Simulation summary

Calculations on intermetallic Ba₂Zn₂Al in C2/m, monoclinic with r2SCAN yield a DOS at E_F of 0.82 per eV per atom.
Calculations on SrCaRh₂N₂ (strontium calcium rhodium nitride) in P4̄m2, tetragonal with r2SCAN yield a DOS at E_F of 0.39 per eV per atom.